With DFT (PBEsol), we obtain for a (001)-oriented surface of orthorhombic lanthanum manganese silicide (LaMnSi$_{2}$) [Cmcm, no. 63] (6.0 Å film) a magnetic moment of 0.62 μB per atom.
With RPBE, we obtain for monoclinic yttrium titanium nickel oxide (Y$_{2}$TiNiO$_{6}$) [P2$_{1}$/c, no. 14] a magnetic moment of 0.20 μB per atom.
With rev-vdW-DF2, we obtain for a (110) thin film of CoFe intermetallic (about 8 Å thick, with Pt for the outermost Fe) a magnetic moment of 1.66 μB per atom.
Calculations on a (111)-oriented surface of L12 Pd$_{3}$Fe (8.8 Å film) with DFT (PBE) yield a magnetic moment of 1.05 μB per atom.
With r2SCAN meta-GGA, we obtain for the (001) surface of MoFe2B4 [Immm] (18.7 Å film) a magnetic moment of 0.38 μB per atom.
Calculations on a (110) thin film of NiFe intermetallic (about 9 Å thick ({100} on the underlying cubic axes), with Mn for the outermost Fe) with DFT (PBE) yield a magnetic moment of 1.86 μB per atom.
Calculations on the (100) surface of FeCo2Pd2 [C2/m] (10.9 Å film) with DFT-LDA yield a magnetic moment of 1.39 μB per atom.
Calculations on a (10$\bar{1}$0)-oriented surface of NiAs-type CrSb (3.5 Å film) with r2SCAN meta-GGA (remark: doubtful: a reported test of magnetic order or of stability may not show what is said of it) yield a magnetic moment of 1.96 μB per atom.
Calculations on HfMo2TiO8 [P2/m] with SCAN yield a magnetic moment of 0.33 μB per atom.
With DFT (PBEsol), we obtain for tetragonal vanadium niobium oxide (VNbO$_{4}$) [I$\bar{4}$m2, no. 119] a magnetic moment of 0.30 μB per atom.
With rev-vdW-DF2, we obtain for a 2D sheet of monoclinic C2 Fe1 N2 S2 [C2/m, no. 12] (1 layer) a magnetic moment of 0.57 μB per atom.
Calculations on a 2D sheet of monoclinic vanadium tin selenide (VSnSe$_{4}$) [P2/m, no. 10] (1 layer) with DFT-LDA yield a magnetic moment of 0.14 μB per atom.
With DFT (PBEsol), we obtain for a (100)-oriented surface of tetragonal FeCoPd intermetallic [I4mm, no. 107] (5.8 Å film) a magnetic moment of 1.74 μB per atom.
With RPBE, we obtain for a (010)-oriented surface of orthorhombic sodium copper oxide (Na$_{2}$CuO$_{2}$) [Immm, no. 71] (6.8 Å film) a magnetic moment of 0.00 μB per atom.
With RPBE, we obtain for a 2D sheet of rhenium chromium oxide (ReCrO$_{6}$) a magnetic moment of 0.03 μB per atom.
Calculations on a (10$\bar{1}$0)-oriented surface of rhombohedral PtFe intermetallic [R$\bar{3}$m, no. 166] (4.7 Å film) with DFT (PBE) yield a magnetic moment of 1.73 μB per atom.
Calculations on trigonal praseodymium oxide (Pr$_{2}$O$_{3}$) [P$\bar{3}$m1, no. 164] with WC yield a magnetic moment of 0.80 μB per atom.
Calculations on a 2D sheet of tetragonal Br1 Fe2 P1 [P4mm, no. 99] (2 layers) with DFT-LDA yield a magnetic moment of 1.14 μB per atom.
With DFT (PBE), we obtain for tetragonal AlFeCoNi intermetallic [I4/mmm, no. 139] a magnetic moment of 1.05 μB per atom.
With DFT (PBEsol), we obtain for the (001) surface of Cu2MnSn [Cmcm] (6.5 Å film) a magnetic moment of 0.96 μB per atom.
Calculations on Mn2SeSO8 [Amm2] with DFT-LDA yield a magnetic moment of 0.83 μB per atom.
Calculations on orthorhombic tantalum vanadium carbide (TaVC$_{2}$) [Pmm2, no. 25] with DFT (PBE) yield a magnetic moment of 0.28 μB per atom.
With rev-vdW-DF2, we obtain for a 2D sheet of tetragonal FeTe [P4/nmm, no. 129] (1 layer) a magnetic moment of 0.95 μB per atom.
With SCAN, we obtain for rhombohedral titanium gallium oxide (TiGaO$_{3}$) [R3c, no. 161] a magnetic moment of 0.20 μB per atom.
Calculations on monoclinic FeCo$_{2}$Ni$_{2}$ intermetallic [C2/m, no. 12] with DFT (PBEsol) yield a magnetic moment of 1.41 μB per atom.
Calculations on a (111) thin film of Ni$_{3}$Fe intermetallic (about 10 Å thick, with Pt for the outermost Ni) with DFT (PBEsol) yield a magnetic moment of 1.15 μB per atom.
With revPBE, we obtain for a (010) thin film of chromium manganese arsenide (CrMnAs$_{2}$) (about 12 Å thick (on the ordered crystal's own axes), with Mo for the outermost Cr) a magnetic moment of 0.72 μB per atom.
With AM05, we obtain for monoclinic CdHfRe$_{2}$Fe$_{2}$ intermetallic [Pm, no. 6] a magnetic moment of 0.42 μB per atom.
Calculations on a (10$\bar{1}$0) thin film of silver titanium germanide (AgTiGe) (about 12 Å thick (on the ordered crystal's own axes), with Zn for the outermost Ag) with WC yield a magnetic moment of 0.09 μB per atom.
With r2SCAN meta-GGA, we obtain for a (110)-oriented surface of Heusler MnRh$_{2}$Ge [Fm$\bar{3}$m, no. 225] (8.5 Å film) a magnetic moment of 1.16 μB per atom.
With DFT (PBEsol), we obtain for a (11$\bar{2}$0)-oriented surface of trigonal Gd2 O2 Se1 [P$\bar{3}$m1, no. 164] (5.8 Å film) a magnetic moment of 2.80 μB per atom.
Calculations on a (100)-oriented surface of tetragonal MoO$_{2}$ (9.3 Å film) with DFT (PBE) yield a magnetic moment of 0.65 μB per atom.